Computed values

F-43m BeTe(100) on P63/mmc CuAlO2(10-10) / r²SCAN+rVV10 / work of separation: 0.959 J/m² / shortest distance across: 1.56 Å / interface dipole: 1.49 eV